Computed values

We ran GGA-PBEsol on SrMoF6 (Fm-3m, No. 225) and found that its computed E_gap is 0.00 eV. When Ti2Ge (P4/nmm, No. 129) is calculated with r²SCAN, the unit-cell parameter a is 3.697 Å, the lattice constant c is 7.128 Å, the theoretical density is 5.737 g cm⁻³, the avg. NN distance r_NN is 2.626 Å and the shortest interatomic distance d_min is 2.615 Å. When Cu_Ta in trirutile Ta2VO6 (sublattice concentration 1/8) is calculated with HSE (remark: not the ground state; doubtful: the cell isn't fully relaxed), the computed largest gap near E_F is 1.141 eV, the computed HOMO-LUMO energy gap ΔE_HL is 1.141 eV, the total spin moment per cell is 8 Bohr magnetons and the largest local magnetic moment (spin contribution) is 1.658 Bohr magnetons. We ran GGA-PBEsol on Zn_Ga (site 1 of 3) in Ca2Pt3InGa4 (C222, No. 21) (sublattice concentration 1/12) and found that its density of states within about 0.4 eV of the Fermi energy is 0.440 states/eV per atom. When the (100) facet of V3W2Mo3 (Immm, No. 71) (7.7-Å-thick slab) is calculated with r2SCAN+SOC, the WF is 3.98 eV. We ran OFR2 on Mg2Y3Au2AgIn (Cm) and found that its density of states within about 0.4 eV of the Fermi energy is 0.661 states/eV per atom. We ran HSE on V_Li^{0} in LiSrP (P4/nmm, No. 129) (supercell size: 24 atoms, reference: pure elements) and found that its energy of formation is 2.23 eV. When HfZr3Zn2In5 (Pm, No. 6) is calculated with GGA-PBEsol, the V/N is 20.2 Å^3/atom. We ran GGA-PBEsol on RuCo6 (R-3) and found that its bulk modulus B is 221 GPa. We ran vdW-DF2 on ordered Hg0.25Zn0.75S0.75Se0.25 (Cm, No. 8) and found that its computed E_gap is 0.24 eV. When Zn_Au (site 2 of 4) in Au4AgCu2Sn5 (P3m1, No. 156) (sublattice concentration 1/12) is calculated with PET-OMat-S (machine-learned potential), the ΔE_sub is 0.54 eV. We ran HSE on the (0001) surface of MnPt3Sb8 (R-3) (7.4 Å film) (remark: not the ground state) and found that its computed E_gap is 0.00 eV. We ran MACE-MPA-0 (machine-learned potential) on Ca3Y3P3TeS2 (Cm, No. 8) and found that its VRH shear modulus G is 42.34 GPa, its E_VRH is 103.3 GPa, its ω_max(Γ) of the simulation cell is 278.7 1/cm, its mixing enthalpy with respect to R3m CaYPTe and R3m CaYPS is 22.32 meV atom⁻¹, its ν (Hill average) is 0.220 and its longitudinal sound velocity v_l (polycrystalline) is 5.601 km s⁻¹. When Pt3Pd3S11Cl (C2/m, No. 12) (intermediate pair) is calculated with r²SCAN (remark: doubtful: it includes the strain energy of another functional's geometry), the E_int of the pair (< 0 for attraction) is 0.424 eV. We ran r²SCAN on the (11-20) facet of Ta4C2SbAs (P-6m2, No. 187) (6.6-Å-thick slab) and found that its E_surf is 2.12 J/m^2. We ran r2SCAN+rVV10 on the (100) facet of SrCuNiF6 (C2, No. 5) (8.1-Å-thick slab) and found that its electron affinity (EA) is 5.56 eV. When the (010) facet of Nb5Cr (Cmmm, No. 65) (13.4-Å-thick slab) is calculated with GGA-PBEsol, the density of states within about 0.2 eV of the Fermi energy is 1.193 states/eV per atom. We ran HSE06+D3(BJ) on VNbO4 (P-6m2, No. 187) and found that its density of states within about 0.4 eV of the Fermi energy is 0.093 states/eV per atom, its spin polarisation near the Fermi level is -14.59 % and its largest local magnetic moment (spin contribution) is 1.015 Bohr magnetons. When the (100) facet of SnGe4C (I-4m2, No. 119) (H-terminated 7.6 Å slab) is calculated with PBEsol+D3(BJ), the computed E_gap is 0.00 eV. We ran GGA-PBEsol on a (110) film of Ti2MoMn3 (about 8 Å thick, with Fe for the outermost Mn) and found that its WF is 4.59 eV. When the (100) facet of Pt7ZnSi2 (I4/mmm, No. 139) (5.9-Å-thick slab) is calculated with r²SCAN, the WF is 5.11 eV. We ran r2SCAN+D3(BJ) on Ga_i^{0} in In2Ga4N5As (P3, No. 143) (supercell size: 36 atoms, reference: pure elements) and found that its energy of formation is 5.96 eV. When a neutral Te vacancy (site 1 of 5) in Bi3SbSTe5 (Cm) (30-atom cell) is calculated with HSE06+D3(BJ), the computed largest gap near E_F is 0.511 eV and the computed HOMO-LUMO energy gap ΔE_HL is 0.511 eV. When the (001) surface of Sc3BiTe2 (Immm) (12.4 Å film) is calculated with r²SCAN, the avg. NN distance r_NN is 2.911 Å, the distance between the top and bottom atomic planes of the slab is 10.84 Å and the shortest interatomic distance d_min is 2.830 Å.